Computed values

amorphous 4:2:3 indium-gallium-zinc oxide, O atom (bonded to 1 In and 2 Zn; 3.65 Å from the defect) at an O vacancy holding one H (charge -1; as H on metal; the missing O was bonded to 3 In and 1 Zn; nearest metals In at 2.2 Å, In at 2.2 Å, Zn at 2.3 Å, In at 2.3 Å and Ga at 3.2 Å) | r²SCAN (remark: not checked against measurements; a learned potential made the glass; it may ionize in a larger cell; metals trap two of the electrons, and in HSE06 such forms are almost never as stable as charge +1; without the cell's charged background, about 0.2 eV higher per unit of positive charge; with the core hole its sign may differ) | O 1s BE shift (initial state only) vs. mean O BE of the defect-free film -0.46 eV | initial-state oxygen 1s core-electron binding energy minus that of the same atom without the defect 0.12 eV
low-density amorphous InGaZnO4 (4.75 g/cm³), O atom (bonded to 1 In, 1 Ga and 1 Zn; to 2 In, 1 Ga and 1 Zn without the defect; 2.92 Å from the defect) at an O vacancy holding one H (charge +1; as H on metal; the missing O was bonded to 3 In; nearest metals In at 1.9 Å, In at 2.1 Å, In at 2.1 Å, Zn at 3.2 Å and Zn at 3.4 Å) | r²SCAN (remark: not checked against measurements; a learned potential made the glass; without the cell's charged background, about 0.2 eV higher per unit of positive charge; with the core hole its sign may differ) | O 1s BE shift (initial state only) vs. mean O BE of the defect-free film -0.30 eV | initial-state oxygen 1s core-electron binding energy minus that of the same atom without the defect -0.53 eV